Calculated properties

Formula & Space group & Theory & Result \\
\hline
Fr2Li2CoO4 & P-1 & r²SCAN+U & electron effective mass me* (6° off the b-axis) 15 m_0 \\
CsAgCrCl6 & C2 & DFT-HSE06 & computed band-gap energy 1.57 eV \\
CaLaAl3O7 & P2_1 & r²SCAN shifted to the HSE06 gap & index of refraction for a-polarized light (589 nm) 1.74; index of refraction along b at a wavelength of 589 nm 1.75; refractive index nc at 589 nm 1.76 \\
Sr2Pd3AuGe4 & P-4m2 & DFT-r2SCAN & volume-normalised absorption cross-section of a small spherical particle in water over 400–700 nm 35 μm²/μm³; volume-normalised absorption cross-section of a small spherical particle in water over 700–1350 nm 4.4 μm²/μm³ \\
Na2InVF8 & Cmmm & DFT-HSE06 & computed band-gap energy 3.66 eV \\
La2Ni2Cu & P4/mbm & DFT-r2SCAN & volume-normalised absorption cross-section of a small spherical particle in water over 400–700 nm 17 μm²/μm³; volume-normalised absorption cross-section of a small spherical particle in water over 700–1350 nm 4.5 μm²/μm³ \\
CrSi2-type tantalum digermanide & - & DFT-r2SCAN & ρλ along the worst axis 19.7 ×10⁻¹⁶ Ω m² \\
PdCu & R-3m & DFT-r2SCAN & ⟨q_Bader⟩(Pd) -0.21 e; ⟨q_Bader⟩(Cu) 0.21 e \\